ZnHfN2 [P3m1] / r²SCAN / calculated band gap 2.64 eV
MoTi2C2N [P63/mmc, No. 194] / r²SCAN / formation energy -1.04 eV per atom
Sc3BiSb2 [Immm], spin-orbit: if heavy / the Boltzmann equation for a metal (on r2SCAN's electron-phonon coupling, with PBEsol's spin-orbit correction) / phonon-limited resistivity at 300 K 21.23 μΩ cm / phonon-limited resistivity at 300 K along the best direction in r2SCAN, with any correction for spin-orbit coupling 20.92 μΩ cm / ratio of the highest to the lowest resistivity by direction in r2SCAN, with any correction for spin-orbit coupling 1.04 / mean free path of electrons at 300 K in r2SCAN, with any correction for spin-orbit coupling 24.4 nm / Drude lifetime of the electrons at 300 K in r2SCAN, with any correction for spin-orbit coupling 38.2 fs / resistivity at 300 K of a square wire 8 nm wide in r2SCAN, with any correction for spin-orbit coupling 68.3 μΩ cm
Bi3CuLa5(0001) surface [P63/mcm, No. 193] / PBEsol / work function 2.71 eV
BeB10C4 [C2, No. 5] / MPB, on r2SCAN+rVV10 with the gap of HSE06 (remark: the shortest wavelength that was tried) / shortest wavelength at which a waveguide's dispersion is anomalous 649 nm
Zn2AsN3 [Cmc21, No. 36], temperature: 300 / r²SCAN / lattice thermal conductivity in its best direction at 300 K by the Boltzmann equation in r2SCAN 40.33 W/(m K) / mean lattice thermal conductivity with one isotope of each element at 300 K by the Boltzmann equation in r2SCAN 39.38 W/(m K) / share of the heat-carrying phonons' scattering that is by four-phonon collisions at 300 K by the Boltzmann equation in r2SCAN 4.6 % / free path beyond which half of the heat is carried at 300 K by the Boltzmann equation in r2SCAN 322.3 nm / lattice thermal conductivity along a at 300 K by the Boltzmann equation in r2SCAN 35.86 W/(m K) / lattice thermal conductivity along b at 300 K by the Boltzmann equation in r2SCAN 37.34 W/(m K)
Nb2Ba5O9 [I4/mmm, No. 139] / r²SCAN / volume 16.8 Å³ per atom
ordered BeIn0.5Ga1.5SnAs4 [P-4, No. 81] / r²SCAN / volume 23.2 Å³ per atom
Os2B [P63/mmc] / PBEsol / density 18.83 g/cm³ / energy above competing phases 178 meV/atom / states at Fermi level 0.58 per eV per atom
AlInTe3 [Cc, No. 9] / r2SCANh / net magnetic moment 0.00 μB per atom
Sn2Au3Ge3As6 [I-43m, No. 217] / r²SCAN / shear modulus 32 GPa / Young's modulus 83 GPa
Al2PtRu(001) surface [P4/mmm, No. 123] / r²SCAN / work function 4.34 eV
NiSmBN [P4/nmm, No. 129] / r²SCAN / formation energy -1.14 eV per atom
LiZnCrP2O8 [P3, No. 143] / r2SCAN+U (remark: the magnetic order is undecided) / largest atomic moment 2.44 μB / magnetisation 0.24 T / lead of parallel spins over the best other order 0.0 meV per magnetic atom
Zn7Ba3O10 [Cmc21, No. 36] / r²SCAN / electronic permittivity 4.21 / lowest optical vibration at Γ 25 cm⁻¹ / highest vibration at Γ, with the longitudinal shift 662 cm⁻¹ / mean frequency of the polar vibrations 188 cm⁻¹
Ti2AgLaO6 [R32, No. 155] / r²SCAN / net magnetic moment 0.00 μB per atom